r2SCAN predicts that Zr3Ir2PdZnAl2 (Amm2) has an average volume per atom of 17.3 A^3/atom.
r2SCAN+U gives orthorhombic CsMnInF$_6$ (Imma, #74) a hull distance of 0.0 meV/atom and a mass density of 4.19 g/cm^3.
r2SCAN predicts that orthorhombic Y$_7$Mg$_2$Co$_2$ (Imm2, #44) (remark: With all its spins parallel, the crystal lies 33 meV per spin above this order in r2SCAN, which is far more than in the model. So its spins don't follow the model, and none of these values can be relied on) has a ⟨μ$_{spin}$(Co)⟩ within atomic spheres of 1.15 μB.
r2SCAN predicts that tetragonal Y$_2$MnRh$_4$As$_3$ (P$\bar{4}$m2, #115) has a calculated energy band gap of 0.00 eV.
r2SCAN+rVV10 gives C8H7CoNO5 (P-1, No. 2) a mean N Bader volume of 11.9 Å^3, a mean H Bader volume of 4.0 Å^3, a mean Co Bader volume of 9.8 Å^3, a mean C Bader volume of 8.7 Å^3 and a mean O Bader volume of 15.8 Å^3.
r2SCAN gives Be4Te3Se (P-4m2) a bulk modulus B$_0$ of 63 GPa.
r2SCAN+rVV10 gives monoclinic CeYBr$_6$ (C2/m, #12) a nearest-neighbour bond length d(Y–Br) of 2.78 Å and a nearest-neighbour bond length d(Ce–Br) of 2.89 Å.
r2SCAN+U+rVV10 predicts that monoclinic BaPb$_2$MnCl$_8$ (P2/m, #10) has an energy separation to the next valence band of the same spin of 0.04 eV.